Computed values

Q: What does r²SCAN give for Gd2Ge2O7 (P41212)?
A: The formation energy is -2.8 eV atom⁻¹.

Task: estimate the r²SCAN result for LiGd2IrO6 (P21/c).
Answer: transport spin polarization Pt 100 %

Q: What does r²SCAN+U+rVV10 give for KCaVBr6 (C2/c)?
A: The valence-band effective DOS at 300 K is 3.9e+20 cm^-3, the VB1–VB2 splitting in the spin channel of the VBM is 0.00 eV and the energy offset to the valence-band maximum of the other spin channel is 0.45 eV.

Task: estimate the r²SCAN result for Sr2Ag (I4/mcm).
Answer: Fermi-level DOS projected onto Sr 4d orbitals (per eV per Sr atom) 0.83 and Fermi-level DOS projected onto Ag 4d orbitals (per eV per Ag atom) 0.026

Q: What does r²SCAN give for rubidium acetylide (Rb2C2) (Pnma)?
A: The ⟨V_Bader⟩(Rb) is 30.1 Å3 and the ⟨V_Bader⟩(C) is 24.0 Å3.

Task: estimate the r²SCAN result for YbRhCu (Imma).
Answer: density of states at the Fermi level 1.63 per eV per atom

Task: estimate the r²SCAN result for Mg3Pd7P4 (C2/m).
Answer: ⟨V_Bader⟩(Mg) 6.0 Å3, ⟨V_Bader⟩(Pd) 18.5 Å3 and ⟨V_Bader⟩(P) 17.8 Å3

Task: estimate the r²SCAN+rVV10 result for Rb6AuH3Cl2 (C2/m).
Answer: ⟨V_Bader⟩(Rb) 30.6 Å3, ⟨V_Bader⟩(Au) 47.9 Å3, ⟨V_Bader⟩(H) 22.9 Å3 and ⟨V_Bader⟩(Cl) 39.0 Å3

Q: What does r²SCAN give for Cu8Al2Si (C2/m)?
A: The reflectivity for light of wavelength 450 nm is 57 %, the reflectivity for light of wavelength 550 nm is 57 %, the reflectivity for light of wavelength 633 nm is 63 % and the reflectivity for light of wavelength 650 nm is 64 %.

Task: estimate the r²SCAN result for Rb2Be3Se4 (Ibam).
Answer: formation energy -1.1 eV atom⁻¹

Task: estimate the r²SCAN result for BaMg2Zn2 (I4/mmm).
Answer: real part of the dielectric function at 633 nm -11 and imaginary part of the relative permittivity at 633 nm 15

Task: estimate the r²SCAN result for Ti6MoGa (P-6m2).
Answer: CIE 1976 lightness 81, colour parameter a* 1, yellowness (b*) 5 and CIELAB chroma 5

Task: estimate the r²SCAN result for Mg(BH4)2 (F222).
Answer: hole mass along the a-axis 4.9 m₀, effective hole mass parallel to b 6.6 m₀ and mh* (∥ c) 9.4 m₀

Task: estimate the r²SCAN+rVV10 result for Na2In2As3 (C2/m).
Answer: mean energy of the filled arsenic 4p states measured from the Fermi level -3.12 eV

Task: estimate the r²SCAN+U result for CrTa2O6 (P2_1/c).
Answer: maximum integrated spin magnetization within an atomic sphere 3.07 μB, splitting between spin-up and spin-down bands averaged over the top 1 eV of filled states 0.025 eV, mean spin-splitting energy over the first 1 eV of the unoccupied bands 0.052 eV and energy by which the best altermagnetic configuration is favored over the best non-altermagnetic one 1.4 meV per magnetic atom

Task: estimate the r²SCAN+rVV10 result for Ca6Bi3As (P2_1/c).
Answer: conduction-band effective mass along b 0.16 m₀, me*[001] 0.16 m₀ and conduction-band effective mass along the bc-plane normal 0.19 m₀